We ran PBE+D3(BJ) on a neutral Se-on-Sn antisite (next to 4 S and 2 Se) in Sn2SeS3 [P-3m1] (36-atom cell, from the pure elements) and found that its defect formation energy is 1.91 eV.